First-principles data

According to r²SCAN on HSE06 geometries, Ca on Hf's site next to Nb on Hf's site in monoclinic HfO2 [P21/c] (charge -2, spin 1/2, about C1 symmetry, nucleus: Nb with 7 O at 1.95 to 2.27 Å, part of the defect and with the most spin) (remark: not checked against measurements) has a ⁹³Nb quadrupolar coupling constant (CQ) of -103 MHz.